Computed values

[r²SCAN+rVV10] PtIn2(110) [Fm-3m] on top of MoO2(100) [P4_2/mnm]: shortest nearest-neighbour distance across the interface = 2.18 angstrom, contact potential difference Φ(PtIn2) − Φ(MoO2) = -1.83 eV
[r²SCAN+rVV10 with HSE06 band edges] Li2S(111) [Fm-3m] with an InSe(0001) [R3m] overlayer: valence-band edge of InSe above that of Li2S = -0.45 eV, conduction-band edge of InSe above that of Li2S = -3.65 eV
[DFT (r2SCAN)] crystalline NbW/a-Al2O3, with 7 O/nm² at the interface (remark: a learned potential made the glass; this method failed its lab check): effective work function (EWF) = 4.559 eV
[r²SCAN+rVV10 with dielectric-dependent hybrid r²SCAN band edges] InGaP2(112) [P-4m2] [zincblende (110)] with a ZnSiAs2(110) [I-42d] overlayer, coincidence cell 3 (remark: not checked against measurements): valence-band edge of ZnSiAs2 above that of InGaP2 = 0.26 eV, conduction-band edge of ZnSiAs2 above that of InGaP2 = 0.13 eV
[r²SCAN+rVV10] Pmc21 ScAlN2(110) on Fm-3m Cu(110) (remark: this method missed its lab check): film's through-thickness static dielectric constant κ = 10.3
[r²SCAN with HSE06 band edges] TaPt2/α-Ga2O3(0001) stack (remark: this method failed its lab check): electron injection barrier = 0.75 eV, hole injection barrier = 3.87 eV
[r²SCAN+rVV10] LaMg(100) [Pm-3m] on top of BN(0001) [P6_3/mmc]: shortest nearest-neighbour distance across the interface = 2.67 angstrom, interfacial dipole energy = 0.25 eV
[HSE06 + spin-orbit coupling] interface of ZnS1−xSex (x = 0.6875) with GaAs1−xPx (x = 0.3125), (110) orientation, at the in-plane lattice constant of GaAs: valence-band edge of ZnS0.3125Se0.6875 above that of GaAs0.6875P0.3125 = -0.958 eV, computed band gap of ZnS0.3125Se0.6875 = 2.379 eV, computed band gap of GaAs0.6875P0.3125 = 1.505 eV
[r²SCAN+rVV10 with HSE06 band edges] ScPt(110) [Pm-3m]/BaTiO3(010) [Amm2] (remark: this method failed a lab check: a barrier's change between two metals on one substrate): electron injection barrier = 0.14 eV, hole injection barrier = 3.37 eV
[r²SCAN+rVV10] Ag(111) bonded to Ga2O3(11−20) (corundum structure) (remark: this method failed a lab check: a work of adhesion's change between two substrates): work of separation W_sep = 0.83 J m-2, min(W_sep, 2γ_metal) = 0.83 J m-2, Young contact angle θ_Y = 109 deg
[r²SCAN+rVV10] GaSb(110) [F-43m] on top of Ta3N5(001) [Cmcm]: work of separation W_sep = 0.68 J m-2, shortest nearest-neighbour distance across the interface = 1.96 angstrom, interfacial dipole energy = 0.38 eV
[r²SCAN with HSE06 band edges] largely disordered BeNb on amorphous HfO2 with 4.5 O/nm² between them (remark: a learned potential made the glass; doubtful): hole injection barrier = 4.019 eV
[r²SCAN+rVV10] Al4C3(0001) [R-3m] on top of NaBiO3(0001) [R-3]: work of separation W_sep = 2.85 J m-2, shortest nearest-neighbour distance across the interface = 1.79 angstrom, interfacial dipole energy = -0.24 eV
[r²SCAN+rVV10 with HSE06 band edges] FeAl3Si2(001) [Pbcn]/BiInO3(110) [Pna2_1] (remark: this method failed a lab check: a barrier's change between two metals on one substrate): hole injection barrier = 2.81 eV
[r²SCAN+rVV10 with HSE06 band edges] GeSe(100) [Pnma] with a Si2CN4(100) [Aea2] overlayer: valence-band edge of Si2CN4 above that of GeSe = -1.83 eV, conduction-band edge of Si2CN4 above that of GeSe = 2.60 eV
[DFT (r2SCAN)] substitutional Te on the Ge site at the GaAs/Ge(110) interface, 1.46·10¹⁴ at./cm²: dopant segregation energy (interface minus Ge bulk) = -0.22 eV
[r²SCAN+rVV10 with HSE06 band edges] Nb4AlC3(0001) [P6_3/mmc]/BaSiN2(010) [Cmce] (remark: this method failed a lab check: a barrier's change between two metals on one substrate): electron injection barrier = 3.69 eV, hole injection barrier = 0.45 eV
[r²SCAN+rVV10] CaZn2P2(0001) [P-3m1] on top of MgWO4(010) [P2/c]: work of separation W_sep = 0.51 J m-2, shortest nearest-neighbour distance across the interface = 2.22 angstrom, interfacial dipole energy = 0.87 eV
[r²SCAN+rVV10] Ir(001) on Bi2O3(−101) (bismite structure) (remark: this method failed a lab check: a work of adhesion's change between two substrates): work of separation W_sep = 1.60 J m-2, min(W_sep, 2γ_metal) = 1.60 J m-2, Young contact angle θ_Y = 123 deg
[HSE06 + spin-orbit coupling] interface of Si with Si1−xGex (x = 0.25), (110) orientation, at the in-plane lattice constant of Si0.875Ge0.125: conduction-band edge of Si0.75Ge0.25 above that of Si = 0.105 eV, valence-band edge of Si above that of Si0.75Ge0.25 = -0.217 eV, computed band gap of Si = 1.089 eV, computed band gap of Si0.75Ge0.25 = 0.977 eV; vs lab value: the interface of Si with Si0.75Ge0.25: conduction band offset 0 eV (in size, film, strained, on unstrained Si (y = 0), error 60 meV, in situ x-ray photoemission); the interface of Si0.75Ge0.25 with Si: valence band offset 0.13 eV (Si0.75Ge0.25's edge is the higher)
[DFT (r2SCAN)] crystalline NbW on amorphous ZrO2 with 2 O/nm² between them (remark: a learned potential made the glass): work function Φ of the detached electrode = 4.618 eV, unrelaxed work of separation = 3.816 J m-2
[r²SCAN+rVV10] Bi4Si3O12(100) [I-43d] on top of CdSe(11-20) [P6_3mc]: work of separation W_sep = 0.49 J m-2, shortest nearest-neighbour distance across the interface = 2.12 angstrom, interfacial dipole energy = -0.62 eV
[r²SCAN+rVV10] Tm(0001) [P6_3/mmc] on top of RbHoO2(0001) [R-3m] (remark: this method failed a lab check: work of separation): work of separation W_sep = 0.31 J m-2
[r²SCAN+rVV10] SrF2(111) [Fm-3m] on top of MgAl2C2(0001) [P-3m1]: work of separation W_sep = 0.33 J m-2, shortest nearest-neighbour distance across the interface = 1.85 angstrom, interfacial dipole energy = -1.36 eV
[hybrid DFT (HSE06)] AlAs(110) [F-43m] with a CdGeAs2(110) [I-42d] overlayer (remark: not checked against measurements): valence-band edge of CdGeAs2 above that of AlAs = 0.57 eV, conduction-band edge of CdGeAs2 above that of AlAs = -0.95 eV
[r²SCAN+rVV10] Ca2Ge(100) [Pnma] on top of BaZrO3(100) [Pm-3m]: work of separation W_sep = 1.76 J m-2, shortest nearest-neighbour distance across the interface = 2.37 angstrom, interfacial dipole energy = 0.52 eV
[r²SCAN+rVV10] I4/mmm TiAl3(112) on Pnnm PtO2(010): shortest nearest-neighbour distance across the interface = 1.80 angstrom, interfacial dipole energy = -3.08 eV
[r²SCAN+rVV10 with HSE06 band edges] TaAs(103) [I4_1md]/ZnCN2(110) [I-42d] (remark: this method failed a lab check: a barrier's change between two metals on one substrate): electron injection barrier = 2.95 eV, hole injection barrier = 1.97 eV
[r²SCAN+rVV10] MoS2(0001) [R3m] on top of CuBSe2(101) [I-42d]: work of separation W_sep = 0.42 J m-2, shortest nearest-neighbour distance across the interface = 2.25 angstrom, interfacial dipole energy = -0.05 eV
[r²SCAN+rVV10] R-3m Sb2Te3(0001) on Pnma Sb2S3(100): work of separation W_sep = 0.23 J m-2, shortest nearest-neighbour distance across the interface = 3.56 angstrom, interfacial dipole energy = -0.06 eV
[r²SCAN+rVV10 with HSE06 band edges] Rh(001) on Sr-ended SrZrO3(101) (orthorhombic perovskite structure): electron injection barrier = 2.10 eV
[DFT (r2SCAN)] crystalline TaVC2/a-ZrO2, with 4.5 O/nm² at the interface (remark: a learned potential made the glass; this method failed its lab check): effective work function (EWF) = 4.007 eV